Relaxed structures from a DFT study of Sn on Se's site in MgZn3Se4 (P-43m)

They can include metastable forms and reference structures, such as a clean host or a free molecule. Learned potentials proposed many of the starting structures, and made any amorphous part.

A periodic cell (Mg6Se23SnZn18, charge -2), relaxed in r2SCAN:
48
Lattice="-5.7376 -5.7376 5.7376 -5.7376 5.7376 5.7376 -5.7376 0 -11.4751" pbc="T T T"
Zn -8.56 0.034 -8.65
Se -7.246 1.508 -7.198
Mg -5.708 0.038 -5.829
Zn -8.625 -2.842 -5.689
Mg -11.458 -0.035 -5.724
Zn -8.608 2.858 -5.711
Sn -10.069 -4.315 -4.335
Se -7.118 -1.364 -4.264
Se -9.998 1.451 -4.267
Zn -11.424 -2.846 -2.889
Zn -5.774 -2.839 -2.852
Zn -8.591 -0.012 -2.854
Zn -2.881 -0.003 -2.921
Zn -11.446 2.848 -2.875
Zn -5.699 2.824 -2.902
Zn -14.366 0.036 -2.827
Se -4.242 -1.475 -1.472
Se -12.92 1.504 -1.497
Se -7.174 1.464 -1.454
Se -7.15 -4.251 -1.406
Se -10.007 -1.358 -1.383
Se -9.972 4.192 -1.424
Zn -8.591 -2.827 -0.037
Mg -5.718 -0.018 -0.016
Zn -8.625 2.807 0.025
Mg -11.545 0.044 0.051
Se -9.973 -4.269 1.41
Se -4.242 1.466 1.402
Se -12.902 -1.533 1.502
Se -7.203 -1.437 1.473
Se -10.027 1.464 1.529
Se -7.203 4.223 1.471
Zn -14.378 0.013 2.844
Zn -5.709 2.81 2.842
Zn -5.729 -2.813 2.904
Zn -8.61 -0.006 2.886
Se -7.253 -4.259 4.193
Se -4.238 -1.382 4.205
Se -4.277 4.197 4.218
Se -10.009 -1.478 4.267
Se -7.203 1.454 4.279
Mg -5.828 5.642 5.632
Zn -8.557 -2.84 5.732
Mg -11.475 -0.016 5.761
Zn -8.64 2.819 5.764
Se -7.267 -1.396 7.221
Se -10.061 1.467 7.243
Se -7.242 4.197 7.189

A periodic cell (Mg6Se23SnZn18), relaxed in r2SCAN:
48
Lattice="-5.7376 -5.7376 5.7376 -5.7376 5.7376 5.7376 -5.7376 0 -11.4751" pbc="T T T"
Se -7.037 -1.319 -10.086
Se -7.213 1.435 -7.152
Zn -8.936 -3.194 -6.365
Mg -5.941 -0.216 -5.664
Mg -11.452 -0.032 -5.738
Zn -8.572 2.85 -5.7
Se -4.392 1.319 -4.267
Se -9.972 1.428 -4.28
Se -7.544 -1.794 -4.161
Sn -9.646 -3.961 -4.043
Zn -11.372 2.931 -2.959
Zn -2.904 -0.047 -2.875
Zn -11.536 -2.804 -2.795
Zn -8.7 -0.071 -2.763
Zn -5.735 2.779 -2.839
Zn -5.811 -2.906 -2.714
Se -12.815 1.448 -1.645
Se -15.666 -1.471 -1.484
Se -4.285 -1.46 -1.418
Se -7.251 1.422 -1.443
Se -10.014 4.243 -1.393
Se -10.122 -1.402 -1.285
Se -7.152 -4.299 -1.222
Mg -5.773 -0.004 0.039
Zn -8.74 -2.92 0.057
Mg -11.587 0.079 0.139
Zn -8.634 2.821 0.051
Se -7.328 -1.44 1.446
Se -4.27 1.497 1.437
Se -7.203 4.225 1.512
Se -12.922 -1.544 1.553
Se -10.065 1.513 1.566
Zn -5.811 -2.809 2.752
Zn -2.792 0.074 2.771
Zn -8.646 0.03 2.912
Zn -5.714 2.855 2.901
Zn -14.213 -0.051 3.02
Se -4.313 -1.357 4.058
Se -7.23 -4.232 4.178
Se -10.029 -1.489 4.265
Se -7.187 1.469 4.298
Mg -5.608 -5.576 5.54
Zn -8.611 -2.869 5.698
Zn -8.521 2.938 5.746
Mg -11.39 -0.054 5.859
Se -7.233 -1.48 7.163
Se -9.951 1.54 7.219
Zn -8.57 -0.011 8.534

A periodic cell (Mg6Se23SnZn18, atomic moments summing to 1.1 μB), relaxed in r2SCAN:
48
Lattice="-5.7376 -5.7376 5.7376 -5.7376 5.7376 5.7376 -5.7376 0 -11.4751" pbc="T T T"
Se -10.005 -1.489 -7.18
Se -7.318 1.46 -7.141
Zn -8.424 -2.864 -5.825
Mg -5.708 0.048 -5.788
Mg -11.482 -0.023 -5.714
Zn -8.667 2.874 -5.698
Se -7.137 -1.418 -4.282
Se -10.008 1.446 -4.261
Sn -9.959 -4.199 -4.213
Zn -11.674 -2.904 -2.86
Zn -5.709 -2.845 -2.879
Zn -8.607 -0.029 -2.864
Zn -2.862 -0.011 -2.892
Zn -5.697 2.814 -2.877
Zn -11.425 2.879 -2.905
Se -7.161 -4.235 -1.453
Se -10.035 -1.481 -1.49
Se -4.252 -1.457 -1.463
Se -12.855 1.453 -1.542
Se -7.202 1.459 -1.481
Se -9.973 4.275 -1.48
Mg -0.171 -0.078 -0.09
Zn -8.615 -2.837 -0.018
Mg -11.438 0.015 -0.007
Mg -5.735 0.006 -0.007
Zn -8.589 2.854 -0.001
Se -9.97 -4.277 1.441
Se -12.86 -1.532 1.427
Se -1.51 -1.489 1.504
Se -7.21 -1.446 1.46
Se -9.994 1.48 1.473
Se -4.275 1.467 1.463
Se -7.191 4.26 1.463
Zn -5.751 -2.839 2.871
Zn -14.14 -0.115 2.913
Zn -8.603 0.008 2.872
Zn -2.909 -0.001 2.885
Zn -5.734 2.851 2.871
Se -7.253 -4.226 4.241
Se -10.023 -1.46 4.253
Se -7.199 1.462 4.282
Se -4.292 4.28 4.277
Zn -8.637 -2.844 5.743
Mg -11.462 0.002 5.748
Zn -8.615 2.85 5.741
Se -7.297 -1.413 7.215
Se -10.042 1.497 7.217
Zn -8.657 0.047 8.622

A periodic cell (Mg6Se23SnZn18, charge +2), relaxed in r2SCAN with forces of up to 0.15 eV/Å left:
48
Lattice="-5.7376 -5.7376 5.7376 -5.7376 5.7376 5.7376 -5.7376 0 -11.4751" pbc="T T T"
Se -6.942 -1.238 -9.865
Zn -8.615 0.058 -8.52
Se -7.25 1.476 -7.088
Zn -8.253 -2.494 -6.009
Mg -5.692 0.037 -5.656
Mg -11.461 0.069 -5.643
Zn -8.598 2.902 -5.623
Se -7.171 -1.438 -4.183
Se -9.974 1.496 -4.198
Sn -10.733 -4.94 -4.099
Zn -11.752 -2.806 -2.948
Zn -2.844 0.186 -2.921
Zn -8.618 0.024 -2.793
Zn -5.689 2.86 -2.786
Zn -11.334 2.865 -2.748
Se -10.059 -1.536 -1.575
Se -7.259 -4.294 -1.547
Se -4.183 -1.408 -1.464
Se -12.914 1.483 -1.441
Se -7.178 1.476 -1.408
Se -15.737 -1.398 -1.345
Se -9.933 4.255 -1.313
Zn -8.603 -2.843 -0.079
Mg -11.391 -0.025 -0.005
Mg -5.734 -0.014 0.04
Zn -8.517 2.857 0.129
Se -4.193 1.441 1.446
Se -9.971 -4.187 1.473
Se -12.802 -1.53 1.466
Se -7.223 -1.472 1.479
Se -9.959 1.458 1.504
Se -7.121 4.315 1.6
Zn -14.309 -0.204 2.766
Zn -5.503 2.867 2.823
Zn -5.786 -2.84 2.89
Zn -8.587 -0.002 2.893
Zn -11.436 2.81 2.884
Se -9.984 -1.431 4.311
Se -4.307 -1.433 4.304
Se -7.119 1.567 4.287
Se -7.119 -4.264 4.39
Mg -6.772 4.686 4.746
Zn -8.797 2.676 5.646
Mg -11.519 0.033 5.714
Zn -8.597 -2.817 5.751
Se -7.338 -1.311 7.208
Se -10.065 1.506 7.256
Zn -8.682 0.075 8.676

A periodic cell (Mg6Se23SnZn18, charge +2, atomic moments summing to 1.1 μB), relaxed in r2SCAN with forces of up to 0.13 eV/Å left:
48
Lattice="-5.7376 -5.7376 5.7376 -5.7376 5.7376 5.7376 -5.7376 0 -11.4751" pbc="T T T"
Se -6.853 -1.139 -9.902
Zn -8.571 0.073 -8.559
Se -7.274 1.485 -7.06
Zn -8.338 -2.607 -6.021
Mg -11.445 0.022 -5.655
Mg -5.765 -0.001 -5.651
Zn -8.634 2.918 -5.621
Sn -10.59 -4.844 -4.393
Se -12.953 -1.462 -4.251
Se -7.244 -1.507 -4.194
Se -9.992 1.49 -4.203
Zn -2.916 0.189 -2.96
Zn -14.339 -0.005 -2.861
Zn -8.62 0.029 -2.802
Zn -11.361 2.898 -2.793
Zn -11.622 -2.839 -2.721
Se -10.024 -1.478 -1.473
Se -4.205 -1.407 -1.481
Se -12.898 1.465 -1.495
Se -7.219 -4.239 -1.439
Se -15.722 -1.435 -1.422
Se -7.183 1.484 -1.428
Se -9.977 4.236 -1.284
Zn -8.608 -2.817 0.012
Mg -11.444 0.008 0.043
Mg -5.748 -0.014 0.021
Zn -8.528 2.841 0.117
Se -4.199 1.424 1.424
Se -10.063 -4.176 1.453
Se -7.199 -1.462 1.505
Se -12.936 -1.426 1.523
Se -9.96 1.453 1.525
Se -7.155 4.305 1.597
Zn -5.528 2.836 2.799
Zn -5.749 -2.867 2.874
Zn -11.477 -2.815 2.933
Zn -8.581 -0.008 2.915
Zn -11.44 2.822 2.878
Zn -14.316 -0.107 3.036
Se -4.284 -1.428 4.248
Se -7.183 -4.26 4.287
Se -9.985 -1.436 4.324
Se -7.111 1.542 4.292
Mg -6.727 4.748 4.725
Zn -8.799 2.678 5.595
Zn -8.589 -2.854 5.736
Mg -11.489 0.016 5.766
Se -9.993 1.489 7.249

A periodic cell (Mg6Se23SnZn18, charge +4), relaxed in r2SCAN:
48
Lattice="-5.7376 -5.7376 5.7376 -5.7376 5.7376 5.7376 -5.7376 0 -11.4751" pbc="T T T"
Se -7.204 -1.464 -9.911
Sn -5.372 0.431 -9.297
Se -7.177 1.431 -7.265
Zn -8.266 -2.535 -6.067
Mg -11.496 0.05 -5.71
Mg -5.712 0.025 -5.634
Zn -8.701 2.97 -5.64
Se -9.953 1.446 -4.286
Se -7.192 -1.473 -4.232
Zn -8.567 0.045 -2.861
Zn -2.856 0.192 -2.91
Zn -11.418 2.72 -2.881
Zn -11.828 -2.356 -2.521
Se -10.035 4.376 -1.579
Se -9.928 -1.451 -1.468
Se -4.199 -1.38 -1.489
Se -12.901 1.434 -1.461
Se -7.184 1.534 -1.488
Se -7.13 -4.205 -1.448
Se -15.729 -1.411 -1.415
Zn -8.57 -2.864 0.041
Mg -5.778 -0.007 -0.023
Mg -11.343 0.069 0.022
Zn -8.38 2.783 0.191
Se -12.827 -1.488 1.394
Se -4.261 1.461 1.385
Se -9.996 -4.207 1.455
Se -7.202 -1.451 1.483
Se -9.942 1.526 1.5
Se -7.134 4.356 1.554
Zn -5.555 2.866 2.793
Zn -5.784 -2.853 2.874
Zn -11.384 -2.837 2.907
Zn -8.555 0.031 2.875
Zn -3.066 0.023 2.868
Zn -11.388 2.902 2.862
Zn -13.804 -0.32 3.187
Se -4.326 -1.458 4.303
Se -9.957 -1.412 4.274
Se -7.133 1.581 4.261
Se -7.128 -4.269 4.357
Mg -6.722 4.739 4.782
Zn -8.831 2.679 5.593
Zn -8.619 -2.874 5.694
Mg -11.406 0.033 5.769
Se -7.284 -1.402 7.179
Se -10.017 1.52 7.271
Zn -8.648 0.049 8.611

A periodic cell (Mg6Se23SnZn18, charge -1, atomic moments summing to 0.5 μB), relaxed in r2SCAN:
48
Lattice="-5.7376 -5.7376 5.7376 -5.7376 5.7376 5.7376 -5.7376 0 -11.4751" pbc="T T T"
Se -7.258 1.483 -7.17
Se -9.994 4.254 -7.206
Zn -8.615 -2.852 -5.855
Mg -5.711 0.024 -5.778
Mg -11.461 -0.015 -5.729
Zn -8.614 2.847 -5.693
Se -7.167 -1.431 -4.298
Se -9.995 1.443 -4.259
Se -12.941 4.254 -4.263
Sn -9.935 -4.2 -4.201
Zn -11.592 -2.849 -2.886
Zn -5.761 -2.848 -2.863
Zn -8.591 -0.041 -2.861
Zn -2.848 -0.011 -2.889
Zn -5.689 2.8 -2.881
Zn -11.424 2.856 -2.877
Se -7.192 -4.271 -1.46
Se -4.251 -1.465 -1.469
Se -7.184 1.443 -1.462
Se -12.897 1.483 -1.524
Se -10.039 -1.428 -1.439
Se -9.984 4.181 -1.389
Zn -8.6 -2.849 -0.041
Mg -11.511 0.025 0.029
Mg -5.72 -0.007 0
Zn -8.598 2.789 0.043
Se -9.955 -4.287 1.438
Se -4.256 1.493 1.428
Se -12.875 -1.552 1.483
Se -7.221 -1.442 1.457
Se -10.023 1.453 1.519
Se -7.185 4.24 1.47
Zn -2.845 0.055 2.829
Zn -5.74 -2.818 2.861
Zn -14.354 -0.138 2.862
Zn -8.615 -0.007 2.888
Zn -5.715 2.848 2.872
Se -7.221 -4.233 4.24
Se -4.266 -1.381 4.184
Se -10.026 -1.469 4.267
Se -7.199 1.465 4.276
Zn -8.596 -2.825 5.732
Mg -11.485 0.011 5.74
Zn -8.608 2.858 5.748
Mg -5.813 5.686 5.66
Se -7.284 -1.381 7.204
Se -10.045 1.495 7.21
Zn -8.642 0.06 8.623

A periodic cell (Mg6Se23SnZn18, charge +4), relaxed in r2SCAN:
48
Lattice="-5.7376 -5.7376 5.7376 -5.7376 5.7376 5.7376 -5.7376 0 -11.4751" pbc="T T T"
Se -7.175 -1.448 -9.927
Sn -5.353 0.44 -9.232
Se -7.177 1.418 -7.275
Zn -8.285 -2.543 -6.115
Mg -5.732 0.008 -5.621
Zn -8.713 2.984 -5.641
Se -7.226 -1.505 -4.259
Se -9.961 1.442 -4.314
Zn -8.575 0.038 -2.886
Zn -2.87 0.137 -2.941
Zn -11.415 2.713 -2.898
Zn -11.819 -2.373 -2.551
Se -10.043 4.359 -1.57
Se -7.146 -4.209 -1.466
Se -15.687 -1.451 -1.501
Se -9.937 -1.453 -1.485
Se -4.229 -1.393 -1.531
Se -12.907 1.427 -1.492
Se -7.198 1.53 -1.515
Mg -5.784 -0.014 -0.059
Zn -8.58 -2.867 0.027
Mg -11.36 0.064 0.002
Zn -8.398 2.784 0.161
Se -4.26 1.451 1.344
Se -10.001 -4.218 1.437
Se -12.838 -1.491 1.384
Se -7.203 -1.455 1.452
Se -9.949 1.516 1.474
Se -7.136 4.346 1.509
Zn -5.59 2.845 2.749
Zn -5.773 -2.877 2.811
Zn -3.066 0.025 2.837
Zn -11.406 2.885 2.829
Zn -11.387 -2.848 2.887
Zn -8.558 0.022 2.851
Zn -13.815 -0.327 3.174
Se -4.334 -1.468 4.245
Se -9.964 -1.416 4.245
Se -7.128 1.557 4.219
Se -7.156 -4.258 4.283
Mg -6.572 4.859 4.852
Zn -8.82 2.684 5.51
Zn -8.625 -2.878 5.657
Mg -11.405 0.031 5.738
Mg -5.752 0.038 5.722
Se -7.264 -1.426 7.135
Se -9.987 1.521 7.21
Zn -8.618 0.05 8.546

A periodic cell (Mg6Se23SnZn18, charge +3, atomic moments summing to 0.5 μB), relaxed in r2SCAN:
48
Lattice="-5.7376 -5.7376 5.7376 -5.7376 5.7376 5.7376 -5.7376 0 -11.4751" pbc="T T T"
Se -7.086 -1.303 -10.055
Se -7.319 1.511 -7.146
Zn -8.497 -2.789 -5.971
Mg -5.826 0.029 -5.718
Mg -11.451 0.084 -5.707
Zn -8.679 2.936 -5.66
Sn -10.854 -4.508 -5.184
Se -7.258 -1.527 -4.272
Se -9.981 1.498 -4.237
Zn -3.148 -0.073 -3.152
Zn -8.601 -0.002 -2.877
Zn -11.397 2.936 -2.92
Zn -14.341 0.055 -2.811
Zn -11.741 -2.732 -2.714
Se -10.016 -1.507 -1.536
Se -12.847 1.508 -1.543
Se -7.215 1.501 -1.48
Se -7.171 -4.201 -1.433
Se -4.196 -1.429 -1.419
Se -10.009 4.32 -1.412
Se -15.812 -1.254 -1.301
Zn -8.606 -2.801 -0.008
Mg -11.402 0.047 -0.034
Mg -5.76 0.057 0.007
Zn -8.594 2.858 0.027
Se -10.073 -4.171 1.417
Se -12.91 -1.41 1.432
Se -4.228 1.504 1.448
Se -7.225 -1.415 1.478
Se -9.978 1.502 1.488
Se -7.148 4.312 1.55
Zn -5.731 -2.761 2.837
Zn -2.848 0.043 2.838
Zn -11.448 2.88 2.84
Zn -11.492 -2.815 2.902
Zn -8.593 0.066 2.889
Zn -5.573 2.827 2.881
Zn -13.993 -0.273 3.205
Se -4.283 -1.381 4.242
Se -9.997 -1.412 4.267
Se -7.178 1.596 4.314
Se -7.077 -4.184 4.397
Mg -6.989 4.665 4.527
Zn -8.641 -2.774 5.749
Mg -11.428 0.061 5.763
Zn -8.612 2.82 5.933
Se -7.243 -1.385 7.196
Se -10.019 1.497 7.294

A periodic cell (Mg6Se23SnZn18, charge +1, atomic moments summing to 0.6 μB), relaxed in r2SCAN with forces of up to 0.10 eV/Å left:
48
Lattice="-5.7376 -5.7376 5.7376 -5.7376 5.7376 5.7376 -5.7376 0 -11.4751" pbc="T T T"
Se -7.25 -1.502 -9.9
Se -10.006 -1.535 -7.148
Se -7.394 1.411 -7.065
Zn -8.397 -2.878 -5.799
Mg -5.672 0.049 -5.794
Mg -11.481 -0.045 -5.711
Zn -8.695 2.874 -5.629
Se -7.077 -1.432 -4.285
Se -10.026 1.418 -4.235
Sn -9.842 -4.022 -3.969
Zn -11.905 -2.988 -2.87
Zn -8.547 -0.032 -2.898
Zn -2.874 -0.004 -2.889
Zn -5.703 2.816 -2.878
Zn -11.407 2.852 -2.856
Se -9.961 -1.649 -1.65
Se -7.119 -4.243 -1.46
Se -4.23 -1.477 -1.46
Se -12.845 1.42 -1.508
Se -7.189 1.446 -1.483
Se -15.75 -1.426 -1.404
Se -9.948 4.242 -1.448
Mg -11.37 -0.103 -0.107
Zn -8.564 -2.869 0.001
Mg -5.722 -0.006 -0.015
Zn -8.562 2.814 0.033
Se -9.964 -4.265 1.443
Se -12.854 -1.521 1.414
Se -9.991 1.404 1.43
Se -7.197 -1.449 1.46
Se -4.295 1.463 1.493
Se -7.191 4.252 1.491
Zn -11.385 2.857 2.83
Zn -5.74 -2.838 2.862
Zn -8.594 -0.007 2.879
Zn -2.966 -0.021 2.917
Zn -5.738 2.856 2.906
Zn -14.088 -0.178 2.994
Se -7.272 -4.186 4.246
Se -10.03 -1.468 4.248
Se -7.195 1.451 4.301
Mg -6.143 5.486 5.49
Zn -8.692 -2.844 5.761
Mg -11.455 -0.032 5.766
Zn -8.608 2.835 5.761
Se -7.339 -1.412 7.211
Se -10.045 1.489 7.219
Zn -8.661 0.07 8.632

A periodic cell (Mg6Se23SnZn18, charge +1, atomic moments summing to 0.6 μB), relaxed in r2SCAN:
48
Lattice="-5.7376 -5.7376 5.7376 -5.7376 5.7376 5.7376 -5.7376 0 -11.4751" pbc="T T T"
Se -7.228 -1.493 -9.924
Se -9.993 -1.501 -7.196
Se -7.34 1.425 -7.105
Zn -8.407 -2.88 -5.889
Mg -5.686 0.033 -5.782
Mg -11.469 -0.034 -5.73
Zn -8.654 2.866 -5.661
Se -7.119 -1.45 -4.299
Se -9.993 1.421 -4.267
Sn -9.766 -4.038 -4.03
Zn -11.763 -2.974 -2.854
Zn -8.553 -0.026 -2.889
Zn -2.862 -0.005 -2.896
Zn -11.385 2.845 -2.902
Zn -5.678 2.808 -2.87
Se -9.981 -1.572 -1.585
Se -12.822 1.424 -1.556
Se -7.17 -4.231 -1.492
Se -4.227 -1.469 -1.463
Se -7.184 1.451 -1.484
Se -15.708 -1.431 -1.432
Se -9.962 4.228 -1.445
Mg -11.391 -0.049 -0.062
Zn -8.589 -2.848 0
Mg -5.72 -0.003 -0.015
Zn -8.555 2.818 0.032
Se -9.963 -4.275 1.44
Se -12.839 -1.534 1.421
Se -7.192 -1.453 1.455
Se -9.981 1.431 1.453
Se -4.28 1.477 1.467
Se -7.177 4.264 1.477
Zn -5.714 -2.837 2.844
Zn -11.398 2.879 2.832
Zn -8.58 -0.002 2.875
Zn -2.932 0.014 2.882
Zn -5.716 2.866 2.885
Zn -14.105 -0.232 2.99
Se -7.245 -4.185 4.234
Se -10.012 -1.46 4.249
Se -7.177 1.466 4.284
Mg -6.113 5.46 5.452
Zn -8.656 -2.839 5.75
Mg -11.464 -0.009 5.733
Zn -8.596 2.838 5.75
Se -7.274 -1.439 7.202
Se -10.027 1.479 7.199
Zn -8.618 0.05 8.589

A periodic cell (Mg6Se23SnZn18, charge +2), relaxed in r2SCAN:
48
Lattice="-5.7376 -5.7376 5.7376 -5.7376 5.7376 5.7376 -5.7376 0 -11.4751" pbc="T T T"
Se -7.079 -1.35 -9.998
Zn -8.552 0.041 -8.588
Se -9.985 -1.378 -7.21
Se -7.313 1.462 -7.043
Zn -8.586 -3.015 -5.938
Mg -11.443 0.062 -5.69
Mg -5.81 -0.029 -5.646
Zn -8.674 2.895 -5.622
Sn -10.762 -4.169 -4.953
Se -7.276 -1.596 -4.27
Se -9.967 1.459 -4.193
Zn -3.022 -0.037 -2.999
Zn -11.367 2.92 -2.892
Zn -11.734 -2.978 -2.813
Zn -8.602 -0.087 -2.842
Zn -14.317 0.065 -2.789
Zn -5.74 2.882 -2.802
Se -10.057 -1.596 -1.537
Se -12.784 1.477 -1.537
Se -7.14 -4.214 -1.383
Se -4.187 -1.454 -1.395
Se -15.732 -1.381 -1.369
Se -7.217 1.464 -1.446
Se -9.983 4.307 -1.376
Zn -8.637 -2.832 0.017
Mg -11.381 -0.012 -0.028
Mg -5.749 0.015 0.028
Zn -8.572 2.854 0.072
Se -4.201 1.452 1.446
Se -10.034 -4.231 1.492
Se -12.896 -1.44 1.473
Se -7.233 -1.439 1.501
Se -9.975 1.476 1.502
Se -7.118 4.295 1.592
Zn -5.705 -2.742 2.877
Zn -8.577 0.066 2.919
Zn -5.523 2.798 2.888
Zn -11.443 2.879 2.854
Zn -13.946 -0.295 3.264
Se -9.99 -1.426 4.292
Se -7.157 1.58 4.329
Se -6.997 -4.165 4.495
Mg -6.764 4.721 4.682
Zn -8.627 -2.764 5.798
Mg -11.401 0.041 5.815
Zn -8.594 2.833 5.942
Se -7.243 -1.37 7.236
Se -10.005 1.507 7.322

A periodic cell (Mg6Se23SnZn18, charge +2, atomic moments summing to 1.1 μB), relaxed in r2SCAN with forces of up to 0.12 eV/Å left:
48
Lattice="-5.7376 -5.7376 5.7376 -5.7376 5.7376 5.7376 -5.7376 0 -11.4751" pbc="T T T"
Zn -8.54 0.049 -8.617
Se -7.198 1.502 -7.179
Se -9.982 4.268 -7.157
Zn -8.586 -2.741 -5.839
Mg -5.767 0.029 -5.687
Mg -11.458 0.08 -5.699
Zn -8.623 2.836 -5.679
Sn -10.647 -4.44 -4.885
Se -7.22 -1.484 -4.231
Se -9.97 1.469 -4.202
Se -12.913 4.268 -4.243
Zn -2.99 -0.038 -2.957
Zn -11.44 2.852 -2.861
Zn -11.598 -2.741 -2.841
Zn -8.581 -0.004 -2.816
Zn -14.365 0.057 -2.786
Se -7.207 -4.241 -1.452
Se -10 -1.49 -1.472
Se -4.203 -1.471 -1.396
Se -12.929 1.506 -1.44
Se -7.194 1.494 -1.423
Se -10.021 4.261 -1.386
Zn -8.609 -2.837 0.031
Mg -11.437 0.031 -0.002
Mg -5.753 -0.005 0.025
Zn -8.581 2.859 0.08
Se -4.197 1.439 1.414
Se -9.996 -4.233 1.506
Se -12.89 -1.485 1.46
Se -7.214 -1.457 1.519
Se -9.984 1.478 1.509
Se -7.142 4.288 1.575
Zn -5.544 2.786 2.832
Zn -11.448 -2.859 2.938
Zn -5.706 -2.783 2.911
Zn -8.575 0.057 2.911
Zn -11.441 2.877 2.865
Zn -14.04 -0.332 3.184
Se -4.263 -1.334 4.245
Se -9.97 -1.435 4.296
Se -7.171 1.583 4.307
Se -6.955 -4.201 4.543
Mg -6.709 4.697 4.769
Zn -8.594 -2.788 5.795
Mg -11.458 0.02 5.763
Zn -8.659 2.779 5.926
Se -7.256 -1.335 7.227
Se -10.074 1.459 7.307

A periodic cell (Mg12Se47SnZn36, charge +2), relaxed in r2SCAN:
96
Lattice="5.7376 11.4751 5.7376 5.7376 5.7376 -11.4751 -5.7376 11.4751 -5.7376" pbc="T T T"
Sn 0.752 17.973 -15.553
Zn 2.887 11.477 -14.306
Zn 0.073 14.299 -14.271
Se 4.283 12.947 -12.911
Se 1.483 15.683 -12.824
Zn 2.817 20.041 -11.558
Zn -2.837 14.353 -11.471
Mg 5.662 17.209 -11.543
Mg 5.741 11.517 -11.42
Zn 2.911 14.299 -11.388
Mg -0.004 17.206 -11.42
Mg 5.744 22.938 -11.446
Se 4.123 10.137 -10.051
Se 4.214 21.454 -10.074
Se 1.437 12.945 -9.98
Se 7.225 12.992 -9.976
Se -1.473 15.736 -9.959
Se 4.282 15.766 -9.967
Se 1.471 18.689 -9.998
Se 7.214 24.403 -9.987
Zn 5.457 8.663 -8.74
Zn -0.012 8.627 -8.563
Zn 8.559 11.475 -8.613
Zn 0.025 14.354 -8.591
Zn 5.742 14.374 -8.589
Zn 2.862 17.233 -8.584
Zn 0.005 20.071 -8.591
Zn 5.696 20.11 -8.63
Zn 2.891 22.897 -8.605
Zn 2.836 5.821 -8.543
Zn 2.818 11.542 -8.534
Se 7.139 9.934 -7.327
Se 1.471 10.013 -7.168
Se -1.454 12.895 -7.189
Se 4.298 12.969 -7.182
Se 1.476 15.745 -7.184
Se 7.292 15.829 -7.196
Se 4.291 18.686 -7.206
Se 10.021 18.696 -7.162
Se 1.471 21.477 -7.194
Se 7.174 21.482 -7.229
Se 4.258 24.414 -7.228
Se 4.24 7.233 -7.113
Mg 10.432 16.214 -6.731
Zn -2.54 14.675 -6.064
Zn 8.356 14.083 -5.901
Mg 5.729 11.407 -5.776
Zn 2.916 20.11 -5.752
Zn 2.835 8.645 -5.65
Mg 0.028 11.462 -5.682
Zn 2.88 14.341 -5.723
Mg 0.017 17.219 -5.727
Mg 5.739 17.239 -5.699
Zn 8.546 20.099 -5.733
Mg 5.726 22.951 -5.733
Se -1.362 9.868 -4.293
Se 1.495 12.942 -4.253
Se 4.285 15.736 -4.269
Se 1.536 18.656 -4.3
Se 1.481 7.164 -4.247
Se 4.281 10.016 -4.229
Se 7.173 12.901 -4.243
Se -1.454 15.747 -4.23
Se 10.279 16.014 -4.154
Se 7.194 18.708 -4.238
Se 4.261 21.497 -4.234
Zn -2.856 11.199 -2.978
Zn 2.888 5.764 -2.85
Zn 2.885 17.173 -2.856
Zn 0.176 20.072 -2.95
Zn 2.826 22.958 -2.879
Zn 0.074 8.55 -2.81
Zn 2.89 11.491 -2.839
Zn 0.005 14.267 -2.844
Zn 5.719 14.366 -2.839
Se -1.576 12.869 -1.587
Se 1.421 4.29 -1.459
Se 1.437 15.743 -1.483
Se 7.234 15.737 -1.48
Se -1.412 18.727 -1.483
Se 4.266 18.655 -1.471
Se 4.274 7.219 -1.429
Se 1.493 10.018 -1.442
Se 4.277 12.958 -1.443
Se 1.459 21.529 -1.384
Zn 2.885 8.635 0.027
Mg 5.751 11.481 0.004
Zn 2.874 14.389 -0.016
Mg 5.745 17.192 0.004
Zn 2.882 20.027 0.014
Se 1.388 12.997 1.376
Se 4.298 10.045 1.548
Se 7.215 12.959 1.46
Se 4.268 15.744 1.49
Zn 2.832 11.686 2.751
Zn 5.738 14.319 2.847
